Ge(111) with one H on every top Ge atom after H→Cl exchange of 4.8 per nm², removal of one surface atom as GeCl2(g), 1.25 nm² slab cell by r2SCAN+rVV10 (remark: not checked against measurements; an upper bound) => ΔE_rem (minimum over sites found, any ligands supplied by the surface) 4.10 eV